Formula & Space group & Case & Method & Result \\
\hline
Ba2Si & P-62m & (10-11) surface & r²SCAN & surface formation energy 0.50 J m⁻² \\
ZrTaO$_3$F$_3$ & Pnma, #62 & - & r2SCAN+rVV10 & computed electronic band gap 4.24 eV \\